We ran scalar-relativistic r²SCAN on the technetium–iodine neutral-atom pair in isolation (lowest-energy state found, zero impact parameter, as a function of c.m. collision energy) (remark: not checked against measurements) and found that its turning-point distance for a collision energy of 300 eV is 0.972 Å, its turning-point distance for a collision energy of 1000 eV is 0.712 Å and its turning-point distance for a collision energy of 3000 eV is 0.512 Å. We ran scalar-relativistic MP2 on the nickel–cesium neutral-atom pair in isolation (lowest-energy state found, zero impact parameter, as a function of c.m. collision energy) (remark: not checked against measurements; less sure, as one determinant describes the pair poorly) and found that its turning-point distance for a collision energy of 1 eV is 2.058 Å and its turning-point distance for a collision energy of 3000 eV is 0.4553 Å. When an isolated pair of neutral Y and Zr atoms (lowest electronic state found, head-on collision, by centre-of-mass energy) is calculated with scalar-relativistic Hartree-Fock (remark: not checked against measurements), the turning-point distance for a collision energy of 1 eV is 2.276 Å, the turning-point distance for a collision energy of 3 eV is 2.046 Å, the turning-point distance for a collision energy of 10 eV is 1.750 Å, the turning-point distance for a collision energy of 30 eV is 1.476 Å, the turning-point distance for a collision energy of 100 eV is 1.176 Å and the turning-point distance for a collision energy of 300 eV is 0.914 Å. When the silicon–vanadium neutral-atom pair in isolation (lowest-energy state found, zero impact parameter, as a function of c.m. collision energy) is calculated with scalar-relativistic MP2 (remark: not checked against measurements), the turning-point distance for a collision energy of 1000 eV is 0.4397 Å and the turning-point distance for a collision energy of 3000 eV is 0.2879 Å. When the vanadium–zirconium neutral-atom pair in isolation (lowest-energy state found, zero impact parameter, as a function of c.m. collision energy) is calculated with scalar-relativistic ωB97M-V (remark: not checked against measurements), the turning-point distance for a collision energy of 1000 eV is 0.577 Å and the turning-point distance for a collision energy of 3000 eV is 0.3976 Å. We ran scalar-relativistic ωB97M-V on the fluorine–vanadium neutral-atom pair in isolation (lowest-energy state found, zero impact parameter, as a function of c.m. collision energy) (remark: not checked against measurements) and found that its turning-point distance for a collision energy of 1 eV is 1.296 Å, its turning-point distance for a collision energy of 3 eV is 1.251 Å, its turning-point distance for a collision energy of 10 eV is 1.145 Å, its turning-point distance for a collision energy of 30 eV is 0.980 Å, its turning-point distance for a collision energy of 100 eV is 0.753 Å and its turning-point distance for a collision energy of 300 eV is 0.568 Å. When an isolated pair of neutral Kr and Os atoms (lowest electronic state found, head-on collision, by centre-of-mass energy) is calculated with scalar-relativistic PBE0 (remark: not checked against measurements), the turning-point distance for a collision energy of 300 eV is 0.938 Å, the turning-point distance for a collision energy of 1000 eV is 0.692 Å and the turning-point distance for a collision energy of 3000 eV is 0.510 Å. When a neutral Co atom interacting with a second neutral Co atom in vacuum (lowest-energy state found, zero impact parameter, as a function of c.m. collision energy) is calculated with scalar-relativistic MP2 (remark: not checked against measurements; far from CCSD(T), as second order isn't enough), the turning-point distance for a collision energy of 1 eV is 1.385 Å, the turning-point distance for a collision energy of 3 eV is 1.345 Å, the turning-point distance for a collision energy of 10 eV is 1.251 Å and the turning-point distance for a collision energy of 30 eV is 1.111 Å.